DFT results

2H-phase MoS2 (P63/mmc) with 3.12% Re-for-Mo substitution (dopant concentration 5.8×10²⁰ cm⁻³), layered bulk crystal, periodic neutral dopants, pristine r2SCAN+rVV10 cell, no SOC by TASK on r²SCAN+rVV10 geometries (remark: not checked against measurements) → energy of the conduction valley at K relative to the valley between Γ and K (undoped host) -0.072 eV, change on doping in the energy of the conduction valley at K relative to the valley between Γ and K -0.017 eV